Calculations on Cr3TaCN3 [P3m1] (+1.6% uniaxial strain along [0001], other dimensions held) with WC yield a calculated VBM–CBM gap of 0.00 eV.
With PET-OMat-S (machine-learned potential), we obtain for YGaAl2N4 [#156] a second-order elastic constant C44 of 8.91 GPa.
Calculations on PbCdSSe [#156] (uniaxially strained by -0.5% along [11-20]) with SCAN yield a hole eff. mass (directional harmonic avg.) of 0.516 m₀.
With rev-vdW-DF2, we obtain for Pb2NiN2 [#139] a ρ of 9.550 g/cc, an average nearest-neighbour interatomic distance of 2.021 Å, a cell parameter a of 3.845 Å, a cell length c of 11.79 Å and an average Ni-site bond length (2 nearest neighbors) of 1.750 Å.